{"formula": "BaSbO3", "sg": "Fm-3m", "xc": "r2SCAN", "net magnetic moment μ [μ_B/atom]": 0.00}
{"formula": "LiBeP", "sg": "P4/nmm", "xc": "r²SCAN+rVV10", "net magnetic moment μ [μ_B/atom]": 0.00}
{"formula": "CsAuF6", "sg": "F-43m", "xc": "r2SCAN", "net magnetic moment μ [μ_B/atom]": 0.00}
{"formula": "Au1 Pt4 U1", "sg": "F-43m", "xc": "r2SCAN", "net magnetic moment μ [μ_B/atom]": 0.00}
{"formula": "Na3 O1 S3 V1", "sg": "Cmc21", "xc": "r2SCAN", "net magnetic moment μ [μ_B/atom]": 0.00}
{"formula": "Ag2 Th1", "sg": "P6/mmm", "xc": "PBE", "net magnetic moment μ [μ_B/atom]": 0.00}
{"formula": "CoP2", "sg": "Pa-3", "xc": "r2SCAN", "net magnetic moment μ [μ_B/atom]": 0.00}
{"formula": "Al8 Mn4 Sc1", "sg": "I4/mmm", "xc": "r2SCAN", "net magnetic moment μ [μ_B/atom]": 0.00}